DFT results

With optB88-vdW, we obtain for the (100) surface plane of MnP-type ZrTe [Pnma] (11.1 Å thick layer) a calculated band-gap energy of 0.00 eV.
Calculations on the (11-20) surface plane of In2Bi [P-6m2] (5.4 Å thick layer) with DFT (LDA) yield a calculated band-gap energy of 0.00 eV.
With HSE03, we obtain for the (001) surface plane of ZrOSe [P2_13] (11.6 Å thick layer) a calculated band-gap energy of 2.13 eV.
With DFT-PBE, we obtain for the (100) surface plane of In2AlAs3 [I-4m2] (6.3 Å thick layer) a calculated band-gap energy of 0.37 eV.